Simulation summary

crystal, symmetry, system, functional, remark, result
"Ru(0001) + 1/4 ML O (hcp hollows, 2×2)", -, "gain peak (mostly the C-H stretch of CH bonded to two C and Ru; the lower in wavenumber of 2 such) in the infrared difference spectrum (after less before, reacting groups only, field normal to the surface, 20 cm-1 line width) of the step RuCp2 → Ru(C5H5)* + C5H5*, 1.0 nm² per periodic cell", r2SCAN+rVV10, such values missed their lab check in r2SCAN+rVV10; the product may have lower forms, harmonic wavenumber 3224 cm⁻¹
β-Si3N4(10-10) with 4.5 NH2/nm² and 4.5 NH/nm², -, "gain peak (mostly the scissor of NH2 bonded to Hf and Si) in the infrared difference spectrum (after less before, reacting groups only, field normal to the surface, 20 cm-1 line width) of the step N-H* + HfCl4 → N-HfCl3* + HCl, 1.3 nm² per periodic cell", r2SCAN+rVV10, such values missed their lab check in r2SCAN+rVV10; the product may have lower forms, harmonic wavenumber 1604 cm⁻¹
α-cristobalite SiO2(101) with a single-silanol density of 4.9 nm⁻², -, "band of the bend of OH bonded to Si (the lower in wavenumber of 2 such; one mode per cell) at the reacting site after the step O-HfCl3* + iPrOH → O-HfCl2(OiPr)* + HCl (earlier: HfCl4 binds at O-H and loses Cl as HCl), 1.6 nm² per periodic cell", r2SCAN+rVV10, such values missed their lab check in r2SCAN+rVV10; the product may have lower forms, harmonic wavenumber 871 cm⁻¹
hydroxylated hexagonal La2O3(0001) surface with 10.0 OH/nm², -, "band of the Hf-Cl stretch of Cl bonded to Hf (one mode per cell) at the reacting site after the step O-H* + O-HfCl3* → (O)2HfCl2* + HCl (earlier: HfCl4 binds at O-H and loses Cl as HCl), 1.2 nm² per periodic cell", rev-vdW-DF2, "such values missed their lab check in r2SCAN+rVV10; one of several forms of this termination; the product may have lower forms; less sure, as it couples to atoms that were held", harmonic wavenumber 320 cm⁻¹
"dimerized Si(100) slab (2×1 reconstruction, one terminal H per dimer atom)", -, "band of the skeletal bend at C bonded to three C and Ru (the higher in wavenumber of 2 such; 2 modes per cell) at the reacting site after the step Si-H* + Ru(EtCp)(dmpd) → Si-Ru(EtCp)* + Hdmpd (dmpd = 2,4-dimethylpentadienyl), 1.2 nm² per periodic cell", GGA-PBEsol, the product may have lower forms, intensity-weighted ⟨ν̃_harm⟩ 607 cm⁻¹
hydroxylated monoclinic HfO2(-111) with terminal and bridging OH densities of 2.3 and 2.3 nm⁻² respectively, -, "band of the bend of OH bonded to two Hf (the lower in wavenumber of 2 such; 2 modes per cell) at the reacting site before the step O-H* + ZrCl4 → O-ZrCl3* + HCl, 1.3 nm² per periodic cell", GGA-PBEsol, such values missed their lab check in r2SCAN+rVV10, intensity-weighted ⟨ν̃_harm⟩ 1014 cm⁻¹
Mo(110) covered by half a monolayer of O in 3-fold hollow sites with (2×1) periodicity, -, "band of the up-and-down vibration of H bonded to three Mo (mixed with the in-plane vibration of H bonded to three Mo; one mode per cell) at the reacting site after the step H2O → OH* + H* (H2O dissociates at a bond to H), 1.1 nm² per periodic cell", r2SCAN+rVV10, such values missed their lab check in r2SCAN+rVV10; the product may have lower forms, "harmonic wavenumber 1394 cm⁻¹; harmonic freq. (deuterated, H → D) 986 cm⁻¹"
clean alpha-Al2O3 (0001), -, "band of the antisymmetric N-C stretch of CH3 bonded to N (the lower in wavenumber of 2 such; one mode per cell) at the reacting site after the step SiMe2(NMe2)2 → SiMe2(NMe2)* + NMe2*, 1.4 nm² per periodic cell", GGA-PBEsol, "such values missed their lab check in r2SCAN+rVV10; other bonds also changed, which the equation doesn't show; the product may have lower forms", harmonic wavenumber 1017 cm⁻¹
bare GaN(10-10), -, "band of the rock of CH3 bonded to Si (mixed with the antisymmetric Si-C stretch of CH3 bonded to Si; the 2nd highest in wavenumber of 3 such; one mode per cell) at the reacting site after the step SiMe3(NMe2) → SiMe3* + NMe2*, 1.0 nm² cell", rev-vdW-DF2, the product may have lower forms, harmonic wavenumber 763 cm⁻¹
bare Rh(111), -, "band of the antisymmetric Ti-Cl stretch of Cl bonded to Rh and Ti (one mode per cell) at the reacting site after the step TiCl4 → TiCl3* + Cl*, 1.0 nm² cell", rev-vdW-DF2, such values missed their lab check in r2SCAN+rVV10; the product may have lower forms, harmonic wavenumber 356 cm⁻¹
bare Ir(111), -, "gain peak (mostly the antisymmetric C-H stretch of CH3 bonded to N) in the infrared difference spectrum (after less before, reacting groups only, field normal to the surface, 20 cm-1 line width) of the step Hf(NMe2)4 → Hf(NMe2)3* + NMe2*, 1.0 nm² cell", r2SCAN+rVV10, such values missed their lab check in r2SCAN+rVV10; the product may have lower forms, harmonic wavenumber 3019 cm⁻¹
2H-WSe2, -, "pair made of a substitutional O impurity at the Se site and a W vacancy, 2H polytype, at the measured lattice, charge -1, Cs symmetry, local vibrational mode: the 4th highest of 4, mostly of atoms other than the defect's O, in a phonon gap", r²SCAN, "its lab check passed, but had no case like this; the ground state's spin is unsure", harmonic wavenumber 155 cm⁻¹
4H-SiC, P6_3mc, "pair made of a substitutional N impurity at the C site and N at an interstitial site, 4H polytype, charge +1, Cs symmetry, local vibrational mode: the highest of 5, mainly a stretch of C-N", HSE06 at r2SCAN's lattice, -, harmonic wavenumber 1343 cm⁻¹
"bare Ge(100), with buckled dimers (p(2×2))", -, "band of the Mo-O stretch of O bonded to Ge and Mo (one mode per cell) at the reacting site after the step MoO2Cl* → MoO2* + Cl* (earlier: MoO2Cl2 dissociates at its bond to Cl), 1.3 nm² cell", GGA-PBEsol, the product may have lower forms, harmonic wavenumber 650 cm⁻¹
OH-terminated amorphous InGaZnO4 (6.9 OH nm⁻²), -, "band of the torsion of OH bonded to Ga (one mode per cell) at the reacting site after the step O-H* + O-AlMe2* → (O)2AlMe* + CH4 (earlier: AlMe3 monomer binds at O-H and loses Me as CH4), 1.2 nm² per periodic cell", GGA-PBEsol, "such values missed their lab check in r2SCAN+rVV10; one small patch, and a learned potential made the glass; another conformer than in r2SCAN+rVV10; the product may have lower forms", harmonic wavenumber 628 cm⁻¹